DFT results

We ran PBEsol on the (010) surface of VGeSn [Fdd2] (4.5 Å film) and found that its magnetization M is 0.00 Bohr magnetons per atom.
When β-FeB(010) surface (thickness t = 5.9 Å) is calculated with PBE, the magnetization M is 0.70 Bohr magnetons per atom.
When MnSb₂F₁₂ [P1̄] is calculated with r2SCAN+rVV10, the magnetization M is 0.33 Bohr magnetons per atom.
We ran optB88-vdW on FeRu(001) surface [Fd3̄m] (thickness t = 7.3 Å) (remark: not the ground state) and found that its magnetization M is 1.09 Bohr magnetons per atom.
We ran PBEsol on CoTi(110) surface [Pm3̄m] (thickness t = 16.6 Å) (remark: doubtful) and found that its magnetization M is 0.17 Bohr magnetons per atom.
We ran PBE on MnFeCo₂(010) surface [Imm2] (thickness t = 6.0 Å) and found that its magnetization M is 2.33 Bohr magnetons per atom.
We ran PBEsol on the (110) surface of VFe2Co [P4/mmm] (4.0 Å film) (remark: doubtful) and found that its magnetization M is 1.16 Bohr magnetons per atom.
When the (11-20) surface of RhCo [P-6m2] (5.3 Å film) is calculated with PBE, the magnetization M is 1.51 Bohr magnetons per atom.